We ran LAK on r²SCAN geometries on a Zn atom (neighbours O at 1.81, 1.91 and 2.06 Å; nearest metal In at 2.82 Å; 4.38 Å from the defect) at an O vacancy holding one H (charge 0; as H on metal; the missing O was bonded to 2 In, 1 Ga and 1 Zn; nearest metals Zn at 2.0 Å, Ga at 2.2 Å, In at 2.6 Å, In at 2.9 Å and Ga at 3.2 Å) in low-density a-InGaZnO4 model with ρ = 4.75 g·cm⁻³ (remark: not checked against measurements; a learned potential made the glass; the isotropic part lacks core polarization; this form is never the stable one in HSE06) and found that its isotropic ⁶⁷Zn hyperfine coupling is 12.4 MHz, its principal ⁶⁷Zn hyperfine value (smallest in size) is 11.8 MHz, its principal ⁶⁷Zn hyperfine value (middle in size) is 12.2 MHz and its principal ⁶⁷Zn hyperfine value (largest in size) is 13.3 MHz.